Within r2SCAN, Ca5Ni3 (#140) is found to have a V/N of 25 Å³ per atom.